We ran DFT-r2SCAN on Sn substituting for Si (next to 3 Pd, 1 Si and 5 Ti) in Ti2PdSi2 (space group C2/m) (1 in 12) and found that its a-axis lattice constant is 9.891 Å, its unit-cell edge length b is 3.879 Å, its unit cell dimension c is 9.080 Å, its avg. dopant–NN distance (9 neighbors) is 2.705 Å and its atomic volume change ΔΩ/Ω0 is 2.662 %.
When Zr substituting for Hf in HfWSi (space group Pnma) (1 in 8) is calculated with DFT-r2SCAN, the density of electronic states g(E) within roughly 0.4 eV on either side of the Fermi level is 0.368 states/eV per atom.